Simulation summary

Compound  Symmetry  System  Method  Remark  Result
rupture of the Zr–N bond of Zr(OH)₃-NHZr(OH)₃ (a molecular model of the oxidised surface of zirconium nitride) by the HF₂⁻ anion in water  -  3 further explicit waters, etchant at 1 mol/L, a path on which the metal first binds the new group  ωB97M-V/SMD//B3LYP-D4  this method missed its lab check; rough, as its top isn't a saddle; the metal has fewer neighbors than in many solids, so may react far more easily than its film; the metal may hold too few waters; ωB97M-V's barriers on metals are below measured ones; forms with a further bridge, which can be much lower, were left out  ΔG‡(25 °C, largest rise from reactants or any earlier minimum) 65.9 kJ/mol; per-bond log10 TST rate (rate in s⁻¹) for 1 M etchant at T = 25 °C 1.2
Mo (110), bare  -  reaction Ru(tmm)(CO)3 → C7H5O3Ru* + H* (by C-H scission; Ru(tmm)(CO)3 = tricarbonyl(trimethylenemethane)ruthenium) at a full inhibitor layer of butanethiol (bound by BuSH → C4H9S* + ½ H2; 5.9 per nm²), less one molecule per cell,, 1.54 nm² cell, gas at 10 Pa  transition-state theory on optB88-vdW//r2SCAN+rVV10  not checked against measurements; an unconfirmed saddle; assumes that the H is carried off; with estimated vibrations  log10 of the net rate per site in s⁻¹ at 150 °C, ignoring competing reactions -7.7; log10 of the net rate per site in s⁻¹ at 250 °C, ignoring competing reactions -6.8; log10 of the net rate per site in s⁻¹ at 350 °C, ignoring competing reactions -6.2
B4C  Cm  interstitial W  r2SCAN  the spin is unsure; a lower state may be missing  unpaired electron count at charge +2 0.0; unpaired electron count at charge +1 1; unpaired electron count at charge 0 0.0; unpaired electron count at charge -1 1; unpaired electron count at charge -2 0.0; unpaired electron count at charge -3 1
gas-phase ion-pair formation e⁻ + ZnEt(NEt2) → Zn(NEt2)⁻ + C2H5⁺ + e⁻  -  -  ωB97M-V//ωB97X-D3(BJ)  not checked against measurements  thermochemical threshold Eth(0 K) 9.69 eV